Calculated properties

TASK run on As4HfMg2Si in I-4, no. 82 finished: electron effective mass m* = 0.49 mₑ
r²SCAN run on InN5Sc3Y in Cm, no. 8 finished: electron effective mass m* = 0.39 mₑ